At the vdW-DF-cx level, GeZn2PSb in P4mm (at 6 GPa) shows a DOS near E$_F$ (about ±0.2 eV) of 0.338 states/eV per atom.
According to PBEsol, CoAgAl$_2$ in P4/mmm, no. 123 (pressurized to 6 GPa) has a DOS near E$_F$ (about ±0.2 eV) of 0.376 states/eV per atom, an average Fermi velocity of 5.852 10⁵ m/s, a spin polarization around the Fermi energy of 2.29 % and a max. atomic spin moment m$_s$ of 0.452 Bohr magnetons.
According to PBE, ScHfCo$_2$ in Pm$\bar{3}$m, no. 221 has a mass density of 9.066 g cm⁻³, an average nearest-neighbour interatomic distance of 2.701 Å and a unit-cell edge length a of 6.300 Å.
At the AM05 level, Ca$_3$PCl$_3$ in Pm$\bar{3}$m, no. 221 (with the lattice vectors of Ca$_3$AsCl$_3$) shows an effective mass of electrons of 0.45 m_e.
According to PBEsol, silver chromium disulfide (AgCrS$_2$) in R3m, no. 160 (under uniaxial strain of -1.5% in the [1$\bar{1}$00] direction) (remark: doubtful) has an effective mass of electrons of 0.64 m_e.
As measured, BAs (F-43m) has a bulk modulus of 142 GPa (cubic, single crystal). According to PET-OMAD-S (machine-learned potential), cubic BAs in F-43m has a bulk modulus B$_0$ of 134 GPa.
According to Tersoff (force field), GeSi$_2$ in Cm, no. 8 (under uniaxial strain of +1.5% in the [001] direction) has a volume per atom of 21.0 Å³ per atom.
According to GFN1-xTB (tight binding), NbMoS$_2$Se$_2$ in P$\bar{6}$m2, no. 187 (+3% equibiaxial strain in (0001)) has a DOS near E$_F$ (about ±0.2 eV) of 0.872 states/eV per atom, an energy relative to the unstrained structure of 14.68 meV atom⁻¹ and a mean in-plane stress σ$_∥$ (positive = tensile) of 4.135 GPa.